NbBiBa2O6 (C2/m, #12), (0 1 0) surface, film thickness 9.0 Å by HISS (remark: doubtful: it includes the strain energy of another functional's geometry) => γ_surf 0.80 J/m²
SrPdTe (I41md), (110) surface, 14.1 Å film by SCAN+rVV10 (remark: doubtful: it includes the strain energy of another functional's geometry) => γ_surf 0.69 J/m²